Simulation summary

TaY2As3O in Immm, No. 71
functional: DFT (PBEsol)
bulk modulus: 109 GPa

In2Au2Fe in P-3m1, No. 164
functional: PET-OMat-S (machine-learned potential)
bulk modulus: 77 GPa

Cd3Zn2SSe4 in Imm2, No. 44
functional: PET-MAD-S 1.6+D3(BJ) (machine-learned potential)
bulk modulus: 57 GPa

CuPd2Hf in P4/mmm, No. 123
functional: DFT (PBEsol)
bulk modulus: 183 GPa